Computed values

formula; space group; system; method; remark; result; expt.
CsGdMnSe3; Cmcm; neutral Se vacancy (next to 1 Mn), 36-atom cell; hybrid DFT (HSE06); not the ground state; "calculated widest gap near the Fermi level 1.016 eV; net spin moment of the cell 70 μB; largest spin moment on one atom 6.883 μB"; -
orthorhombic Sc2GaAl2N5; Imm2, no. 44; -; DFT (r2SCAN); -; "calculated widest gap near the Fermi level 2.859 eV; calculated gap between filled and empty levels 2.859 eV"; -
trigonal GaAl3As4; P3m1, no. 156; -; B3PW91; -; "calculated widest gap near the Fermi level 2.320 eV; calculated gap between filled and empty levels 2.320 eV"; Ga0.25Al0.75As (alloy, F-43m): band gap 2.0 eV (300 K, indirect, Schottky barrier photoresponse)
chalcopyrite CuGaSe2; I-42d; Ta substituting for Ga, 1 in 10; r2SCAN+D3(BJ)-ATM; -; "calculated widest gap near the Fermi level 0.253 eV; calculated gap between filled and empty levels 0.109 eV"; undoped CuGaSe2 (chalcopyrite, I-42d): band gap 1.67 eV
HfSn2Se6; -; sheet; GAM; -; "calculated widest gap near the Fermi level 0.488 eV; calculated gap between filled and empty levels 0.488 eV"; -
monoclinic Sr3Ga2P4; C2/c, no. 15; In on the Ga site (In_Ga), 1 in 8; revM11; -; "calculated widest gap near the Fermi level 6.000 eV; calculated gap between filled and empty levels 6.000 eV"; -
cubic La2O3; Ia-3, no. 206; -; DD-PBE0; -; "calculated widest gap near the Fermi level 5.528 eV; calculated gap between filled and empty levels 5.528 eV"; La2O3 (C-form, Ia-3): optical gap 5.6 eV (film, onset of strong absorption, UV absorption edge)
monoclinic In2Ga14AsP15; Pm, no. 6; -; GW (G0W0@r2SCAN); -; "calculated widest gap near the Fermi level 2.126 eV; calculated gap between filled and empty levels 2.126 eV"; -
SrH2S2; P-3m1; neutral Sr vacancy, 45-atom cell; rVV10; doubtful: the moment doesn't fit the electron count, so bands are partly filled on this k-mesh; "calculated widest gap near the Fermi level 3.261 eV; calculated gap between filled and empty levels 0.000 eV"; -
YSc6GaN8; Pmm2; neutral Sc vacancy (site 3 of 6), 32-atom cell; hybrid DFT (HSE06); doubtful: the moment doesn't fit the electron count, so bands are partly filled on this k-mesh; "calculated widest gap near the Fermi level 0.861 eV; calculated gap between filled and empty levels 0.000 eV; net spin moment of the cell 2.75 μB; largest spin moment on one atom 0.493 μB"; -
trigonal InAlAsSb; P3m1, no. 156; neutral In on the Al site (In_Al), 36-atom cell; LMBJ; -; "calculated widest gap near the Fermi level 0.605 eV; calculated gap between filled and empty levels 0.605 eV"; -
delafossite CuAlO2; R-3m, no. 166; -; hybrid DFT (HSE06); -; "calculated widest gap near the Fermi level 3.480 eV; calculated gap between filled and empty levels 3.480 eV"; -
triclinic Al6PAsSb4; P1, no. 1; neutral P self-interstitial (P_i), 48-atom cell; HSE06+SOC; -; "calculated widest gap near the Fermi level 1.006 eV; calculated gap between filled and empty levels 1.006 eV; net spin moment of the cell 0.995 μB; largest spin moment on one atom 0.283 μB; largest orbital moment on one atom, in size 0.002 μB"; -
monoclinic Sn3Ge5Se2Te6; Cm, no. 8; neutral vacancy on the Sn sublattice (V_Sn) (site 3 of 3), 48-atom cell; rev-vdW-DF2; -; "calculated widest gap near the Fermi level 0.357 eV; calculated gap between filled and empty levels 0.000 eV"; -
Al4As3Sb; P3m1; -; LC-ωPBE; -; "calculated widest gap near the Fermi level 5.663 eV; calculated gap between filled and empty levels 5.663 eV"; -
monoclinic Cs2GeSe3; C2/m, no. 12; -; DD-r2SCANH; -; "calculated widest gap near the Fermi level 3.744 eV; calculated gap between filled and empty levels 3.744 eV"; -
hexagonal perovskite BaNiO3; -; Zr on the Ni site (Zr_Ni), 1 in 6; CAM-B3LYP; -; "calculated widest gap near the Fermi level 6.207 eV; calculated gap between filled and empty levels 6.207 eV"; -
monoclinic BaCuCrTe3; P21/m, no. 11; -; CAM-B3LYP; -; "calculated widest gap near the Fermi level 2.796 eV; calculated gap between filled and empty levels 2.796 eV; largest spin moment on one atom 3.405 μB"; -
orthorhombic MgSe; Pmmn, no. 59; Ag on the Mg site (Ag_Mg) (site 2 of 2), 1 in 24; DD-r2SCANH; -; "calculated widest gap near the Fermi level 2.495 eV; calculated gap between filled and empty levels 1.635 eV; net spin moment of the cell 1 μB; largest spin moment on one atom 0.202 μB"; undoped MgSe (zincblende, F-43m): band gap 4.0 eV
petedunnite (CaZnSi2O6); C2/c, no. 15; Fe on the Si site (Fe_Si), 1 in 8; DFT (PBEsol); -; "calculated widest gap near the Fermi level 1.276 eV; calculated gap between filled and empty levels 0.604 eV"; -
orthorhombic PbZrO3; Imma, no. 74; neutral O self-interstitial (O_i), 30-atom cell; r2SCAN+rVV10; -; "calculated widest gap near the Fermi level 1.878 eV; calculated gap between filled and empty levels 0.421 eV"; -
trigonal MgCd5STe5; P3m1, no. 156; -; EV93; -; "calculated widest gap near the Fermi level 1.340 eV; calculated gap between filled and empty levels 1.340 eV"; -
CaMgAsO4F; C2/c; -; GW (G0W0@r2SCAN); -; "calculated widest gap near the Fermi level 7.454 eV; calculated gap between filled and empty levels 7.454 eV"; -
MgPbBr4; P2/m; Sn substituting for Pb, 1 in 4; DFT (LDA); -; "calculated widest gap near the Fermi level 2.463 eV; calculated gap between filled and empty levels 2.463 eV"; -